[r²SCAN+rVV10] polar o-phase (Pca21) ZrO2 (001) film with 12 layers of metal ions and vacuum on both sides, polar axis c, with 1 × (OH⁻ added on the positive face and H⁺ added on the negative face) per 27 Å² cell (remark: not checked against measurements): change from the bulk in the spacing between cation layers 7 and 8 (counted from the polarization's positive face) = -0.1 %, change from the bulk in the spacing between cation layers 8 and 9 (counted from the polarization's positive face) = 0.0 %, change from the bulk in the spacing between cation layers 9 and 10 (counted from the polarization's positive face) = -0.2 %, change from the bulk in the spacing between cation layers 10 and 11 (counted from the polarization's positive face) = 0.5 %, change from the bulk in the spacing between cation layers 11 and 12 (counted from the polarization's positive face) = -1.3 %